DFT results

We ran r2SCAN on r2SCAN+rVV10 geometries on a free-standing (111) film of 5 cation layers cut from monoclinic (P21/c) HfO2 (with 5 H2O taken up on each face per 49 Å² cell) (remark: not checked against measurements) and found that its energy with respect to the bulk monoclinic (P21/c) phase and isolated H2O at 0 K is -132.5 meV per cation.